With hybrid DFT (HSE06), we obtain for a (1 1 0) slab of frankdicksonite (BaF2) (t_film = 6.5 Å) a surface energy γ of 0.46 J/m^2. In the lab, BaF2 (Fm-3m) shows a surface energy of 0.28 J/m² (experimental).
Calculations on a Mg2 Si1 Zn1(0 1 0) slab (space group #38) (t_film = 9.7 Å) with HISS (remark: doubtful: it includes the strain energy of another functional's geometry) yield a surface energy γ of 0.94 J/m^2.
Calculations on the (110) surface of MgGa2GeO6 (space group C2/c) (12.9 Å film) with r²SCAN+D3(BJ) yield a surface energy γ of 1.28 J/m^2.
Calculations on the (110) surface of Zr2NbAu (space group P4/mmm) (4.8 Å film) with HSE03 (remark: doubtful: it includes the strain energy of another functional's geometry) yield a surface energy γ of 1.67 J/m^2.
Calculations on a S2 Zr1(1 0 0) slab (space group #11) (t_film = 14.4 Å) with hybrid DFT (HSE06) yield a surface energy γ of 0.18 J/m^2.
With DFT (r2SCAN), we obtain for a Pd2 Pu1 Si2(1 0 0) slab (space group #139) (t_film = 4.0 Å) (remark: not the ground state) a surface energy γ of 1.50 J/m^2.
With SOGGA, we obtain for a Ni4 Ta3(1 0 0) slab (space group #139) (t_film = 6.3 Å) (remark: doubtful: it includes the strain energy of another functional's geometry) a surface energy γ of 3.30 J/m^2.
With DFT (r2SCAN), we obtain for a Mo1 Nb1 Pt4(1 1 0) slab (space group #47) (t_film = 4.5 Å) a surface energy γ of 1.92 J/m^2.
Calculations on an O3 Rh2(0 1 0) slab (space group #60) (t_film = 5.2 Å) with DFT (r2SCAN) yield a surface energy γ of 1.93 J/m^2.
Calculations on a Cd1 Hg1 Te2(1 1 0) slab (space group #122) (t_film = 11.5 Å) with Stillinger-Weber (force field) yield a surface energy γ of 0.51 J/m^2.
With DFT (r2SCAN), we obtain for a Ca1 Hf1 O3(11-20) slab (space group #148) (t_film = 11.0 Å) a surface energy γ of 1.38 J/m^2.
Calculations on a Cd1 Hg3 Se2 Te2(11-20) slab (space group #160) (t_film = 8.9 Å) with hybrid DFT (HSE06) (remark: doubtful: it includes the strain energy of another functional's geometry) yield a surface energy γ of 0.14 J/m^2.
With EAM (force field), we obtain for a Co2 Ni7 Pt2(1 1 0) slab (space group #12) (t_film = 9.7 Å) a surface energy γ of 2.53 J/m^2.
Calculations on an Al4 Ir3(0001) slab (space group #166) (t_film = 20.2 Å) with r²SCAN+rVV10+SOC yield a surface energy γ of 1.94 J/m^2.
Calculations on an Al2 Cu1 Ni1(1 1 0) slab (space group #225) (t_film = 6.2 Å) with PET-OMat-S (machine-learned potential) yield a surface energy γ of 1.25 J/m^2.
Calculations on an Al1 Nb2 Ru3(1 1 0) slab (space group #123) (t_film = 8.7 Å) with r²SCAN+SOC yield a surface energy γ of 2.16 J/m^2.
Calculations on a Ba2 La1 O6 Rh1(1 1 0) slab (space group #225) (t_film = 9.0 Å) with DFT (r2SCAN) yield a surface energy γ of 1.16 J/m^2.
Calculations on a Cu2 Ti1(0 1 0) slab (space group #63) (t_film = 6.8 Å) with SevenNet-l3i5 (machine-learned potential) yield a surface energy γ of 1.42 J/m^2.
With PET-OMat-S (machine-learned potential), we obtain for the (110) surface of IrPdCuGa (space group F-43m) (10.6 Å film) a surface energy γ of 1.54 J/m^2.
Calculations on a Ge1 Ta1 V1(0 1 0) slab (space group #62) (t_film = 6.8 Å) with HISS (remark: doubtful: it includes the strain energy of another functional's geometry) yield a surface energy γ of 2.89 J/m^2.
Calculations on the (110) surface of ZrAg2In (space group Fm-3m) (9.5 Å film) with r²SCAN+SOC yield a surface energy γ of 1.25 J/m^2.
Calculations on a C1 Mo1 Nb1 Ru1(11-20) slab (space group #187) (t_film = 4.5 Å) with PET-MAD-S 1.6 (machine-learned potential) yield a surface energy γ of 2.77 J/m^2.
With DFT-PBEsol, we obtain for the (100) surface of FeCoGa (space group I4mm) (7.1 Å film) a surface energy γ of 2.40 J/m^2.
Calculations on a Ba1 Ni1 Pd1 Zn1(11-20) slab (space group #160) (t_film = 6.5 Å) with N12 (remark: doubtful: it includes the strain energy of another functional's geometry) yield a surface energy γ of 0.91 J/m^2.
With DFT-PBEsol, we obtain for a Sb1 Sc4 Te3(1 0 0) slab (space group #139) (t_film = 8.7 Å) a surface energy γ of 0.47 J/m^2.
With PET-OMat-S (machine-learned potential), we obtain for a Ga1 Pt1 Si1(1 0 0) slab (space group #129) (t_film = 10.3 Å) a surface energy γ of 0.94 J/m^2.
Calculations on a Ni2 Se3 Sn1(0001) slab (space group #164) (t_film = 5.1 Å) with DFT (r2SCAN) yield a surface energy γ of 0.30 J/m^2.
Calculations on the (010) surface of ZrNi5B2 (space group Immm) (15.2 Å film) with hybrid DFT (HSE06) (remark: doubtful: it includes the strain energy of another functional's geometry) yield a surface energy γ of 2.39 J/m^2.
Calculations on the (110) surface of Ag2O3 (space group Fdd2) (16.2 Å film) with TM (remark: doubtful: it includes the strain energy of another functional's geometry) yield a surface energy γ of 1.59 J/m^2.
With HSEsol+SOC, we obtain for an Au1 Cu2 Mg1(1 0 0) slab (space group #139) (t_film = 5.8 Å) (remark: doubtful: it includes the strain energy of another functional's geometry) a surface energy γ of 1.35 J/m^2.
With DFT-PBEsol, we obtain for the (100) surface of SrRuP (space group P4/nmm) (10.0 Å film) a surface energy γ of 1.28 J/m^2.
Calculations on a Cu1 H2 K1(1 1 0) slab (space group #12) (t_film = 8.3 Å) with DFT (r2SCAN) yield a surface energy γ of 0.43 J/m^2.